crystal, symmetry, method, result
orthorhombic IrGe2, Cmce, r2SCAN, states at the Fermi level per eV per atom of its element (Ir 5d) 0.40; states at the Fermi level per eV per atom of its element (Ge 4s) 0.077; states at the Fermi level per eV per atom of its element (Ge 4p) 0.20
Ti5InAl4, P4/mmm, r2SCAN, states at the Fermi level per eV per atom of its element (Ti 3d) 1.26; states at the Fermi level per eV per atom of its element (In 5s) 0.017; states at the Fermi level per eV per atom of its element (In 5p) 0.22; states at the Fermi level per eV per atom of its element (Al 3p) 0.19
Rh4CuGe2, R-3m, r2SCAN, states at the Fermi level per eV per atom of its element (Rh 4d) 0.57; states at the Fermi level per eV per atom of its element (Cu 3d) 0.31; states at the Fermi level per eV per atom of its element (Ge 4s) 0.036; states at the Fermi level per eV per atom of its element (Ge 4p) 0.14
tetragonal Al3AuPd4La2, P-4m2, r2SCAN, states at the Fermi level per eV per atom of its element (La 5d) 0.75; states at the Fermi level per eV per atom of its element (La 4f) 0.093; states at the Fermi level per eV per atom of its element (Pd 4d) 0.23; states at the Fermi level per eV per atom of its element (Au 5d) 0.083; states at the Fermi level per eV per atom of its element (Al 3p) 0.61
tetragonal Zn4Pd3Co, P4/mmm, r2SCAN, states at the Fermi level per eV per atom of its element (Co 3d) 0.46; states at the Fermi level per eV per atom of its element (Pd 4d) 0.13; states at the Fermi level per eV per atom of its element (Zn 3d) 0.008
LaMg2In2, I4/mmm, r2SCAN, states at the Fermi level per eV per atom of its element (La 5d) 0.72; states at the Fermi level per eV per atom of its element (La 4f) 0.058; states at the Fermi level per eV per atom of its element (In 5s) 0.013; states at the Fermi level per eV per atom of its element (In 5p) 0.29
D024 Pd3Hf, -, r2SCAN, states at the Fermi level per eV per atom of its element (Hf 5d) 0.18; states at the Fermi level per eV per atom of its element (Pd 4d) 0.058
orthorhombic Mo3TaB2C2, Amm2, r2SCAN, states at the Fermi level per eV per atom of its element (Ta 5d) 0.30; states at the Fermi level per eV per atom of its element (Mo 4d) 0.47; states at the Fermi level per eV per atom of its element (B 2p) 0.049; states at the Fermi level per eV per atom of its element (C 2p) 0.069
monoclinic La6As5, C2/m, r²SCAN+rVV10, states at the Fermi level per eV per atom of its element (La 5d) 0.68; states at the Fermi level per eV per atom of its element (La 4f) 0.053; states at the Fermi level per eV per atom of its element (As 4s) 0.007; states at the Fermi level per eV per atom of its element (As 4p) 0.054
monoclinic Au4CuPd3, C2/m, r2SCAN, states at the Fermi level per eV per atom of its element (Pd 4d) 0.31; states at the Fermi level per eV per atom of its element (Cu 3d) 0.081; states at the Fermi level per eV per atom of its element (Au 5d) 0.11
monoclinic Ir3Rh5Co2, C2/m, r2SCAN, states at the Fermi level per eV per atom of its element (Co 3d) 1.24; states at the Fermi level per eV per atom of its element (Rh 4d) 1.07; states at the Fermi level per eV per atom of its element (Ir 5d) 0.90
trigonal SnAg6Sr2, P-3m1, r2SCAN, states at the Fermi level per eV per atom of its element (Sr 4d) 0.62; states at the Fermi level per eV per atom of its element (Ag 4d) 0.038; states at the Fermi level per eV per atom of its element (Sn 5s) 0.047; states at the Fermi level per eV per atom of its element (Sn 5p) 0.34
KAuPaTe4, P21/m, r²SCAN+rVV10, states at the Fermi level per eV per atom of its element (Au 5d) 0.027; states at the Fermi level per eV per atom of its element (Pa 6d) 0.055; states at the Fermi level per eV per atom of its element (Pa 5f) 1.08; states at the Fermi level per eV per atom of its element (Te 5s) 0.004; states at the Fermi level per eV per atom of its element (Te 5p) 0.079
La5Bi4Se, Immm, r²SCAN+rVV10, states at the Fermi level per eV per atom of its element (La 5d) 0.44; states at the Fermi level per eV per atom of its element (La 4f) 0.068; states at the Fermi level per eV per atom of its element (Bi 6s) 0.002; states at the Fermi level per eV per atom of its element (Bi 6p) 0.086; states at the Fermi level per eV per atom of its element (Se 4p) 0.030
tetragonal RhLaAs, I41md, r2SCAN, states at the Fermi level per eV per atom of its element (La 5d) 0.37; states at the Fermi level per eV per atom of its element (La 4f) 0.071; states at the Fermi level per eV per atom of its element (Rh 4d) 0.55; states at the Fermi level per eV per atom of its element (As 4s) 0.017; states at the Fermi level per eV per atom of its element (As 4p) 0.38
hexagonal GaFeMo, P-62m, r2SCAN, states at the Fermi level per eV per atom of its element (Mo 4d) 0.59; states at the Fermi level per eV per atom of its element (Fe 3d) 0.54; states at the Fermi level per eV per atom of its element (Ga 4s) 0.011; states at the Fermi level per eV per atom of its element (Ga 4p) 0.13
orthorhombic Rh5Mo, Cmmm, r2SCAN, states at the Fermi level per eV per atom of its element (Mo 4d) 0.55; states at the Fermi level per eV per atom of its element (Rh 4d) 0.73
tetragonal Sn3InRh4Ba2, P-4m2, r2SCAN, states at the Fermi level per eV per atom of its element (Ba 5d) 0.46; states at the Fermi level per eV per atom of its element (Rh 4d) 0.53; states at the Fermi level per eV per atom of its element (In 5s) 0.078; states at the Fermi level per eV per atom of its element (In 5p) 0.43; states at the Fermi level per eV per atom of its element (Sn 5s) 0.053; states at the Fermi level per eV per atom of its element (Sn 5p) 0.47
tetragonal GaZn2Rh4Si, P4/mmm, r2SCAN, states at the Fermi level per eV per atom of its element (Rh 4d) 0.24; states at the Fermi level per eV per atom of its element (Zn 3d) 0.008; states at the Fermi level per eV per atom of its element (Ga 4s) 0.021; states at the Fermi level per eV per atom of its element (Ga 4p) 0.087; states at the Fermi level per eV per atom of its element (Si 3p) 0.12
Hf2MnPd, Fm-3m, r2SCAN, states at the Fermi level per eV per atom of its element (Hf 5d) 0.77; states at the Fermi level per eV per atom of its element (Mn 3d) 0.98; states at the Fermi level per eV per atom of its element (Pd 4d) 0.59
orthorhombic CoSi2, Cmce, r2SCAN, states at the Fermi level per eV per atom of its element (Co 3d) 0.36; states at the Fermi level per eV per atom of its element (Si 3p) 0.11
Fe4As3, C2/m, r2SCAN, states at the Fermi level per eV per atom of its element (Fe 3d) 0.75; states at the Fermi level per eV per atom of its element (As 4s) 0.044; states at the Fermi level per eV per atom of its element (As 4p) 0.24
orthorhombic Zn2AuMgSr, Imm2, r2SCAN, states at the Fermi level per eV per atom of its element (Sr 4d) 0.89; states at the Fermi level per eV per atom of its element (Au 5d) 0.055; states at the Fermi level per eV per atom of its element (Zn 3d) 0.006
hexagonal Bi3SiO7, P63, r2SCAN, states at the Fermi level per eV per atom of its element (Bi 6s) 0.18; states at the Fermi level per eV per atom of its element (Bi 6p) 0.064; states at the Fermi level per eV per atom of its element (Si 3p) 0.017; states at the Fermi level per eV per atom of its element (O 2p) 0.28
monoclinic Co2Y5, C2/c, r2SCAN, states at the Fermi level per eV per atom of its element (Y 4d) 0.93; states at the Fermi level per eV per atom of its element (Co 3d) 0.43
tetragonal CuRh9V2, P4/mmm, r2SCAN, states at the Fermi level per eV per atom of its element (V 3d) 0.79; states at the Fermi level per eV per atom of its element (Rh 4d) 0.76; states at the Fermi level per eV per atom of its element (Cu 3d) 0.34
tetragonal GaRh2CaGe, P4/nmm, r2SCAN, states at the Fermi level per eV per atom of its element (Ca 3d) 0.29; states at the Fermi level per eV per atom of its element (Rh 4d) 0.36; states at the Fermi level per eV per atom of its element (Ga 4s) 0.061; states at the Fermi level per eV per atom of its element (Ga 4p) 0.41; states at the Fermi level per eV per atom of its element (Ge 4s) 0.048; states at the Fermi level per eV per atom of its element (Ge 4p) 0.26
monoclinic Pd3FeAg3O8, C2/m, r²SCAN+U, states at the Fermi level per eV per atom of its element (Ag 4d) 0.035; states at the Fermi level per eV per atom of its element (Fe 3d) 0.28; states at the Fermi level per eV per atom of its element (Pd 4d) 0.49; states at the Fermi level per eV per atom of its element (O 2p) 0.16
MoRh3Ga2, P4/mmm, r2SCAN, states at the Fermi level per eV per atom of its element (Mo 4d) 1.03; states at the Fermi level per eV per atom of its element (Rh 4d) 0.49; states at the Fermi level per eV per atom of its element (Ga 4s) 0.024; states at the Fermi level per eV per atom of its element (Ga 4p) 0.11
tetragonal VTi10Sb5, I422, r2SCAN, states at the Fermi level per eV per atom of its element (Ti 3d) 1.07; states at the Fermi level per eV per atom of its element (V 3d) 0.83; states at the Fermi level per eV per atom of its element (Sb 5s) 0.007; states at the Fermi level per eV per atom of its element (Sb 5p) 0.072
monoclinic Pd3FeMn, C2/m, r2SCAN, states at the Fermi level per eV per atom of its element (Mn 3d) 0.21; states at the Fermi level per eV per atom of its element (Fe 3d) 0.75; states at the Fermi level per eV per atom of its element (Pd 4d) 0.22
orthorhombic AgCo2La4, Cmcm, r2SCAN, states at the Fermi level per eV per atom of its element (La 5d) 0.79; states at the Fermi level per eV per atom of its element (La 4f) 0.068; states at the Fermi level per eV per atom of its element (Co 3d) 0.47; states at the Fermi level per eV per atom of its element (Ag 4d) 0.030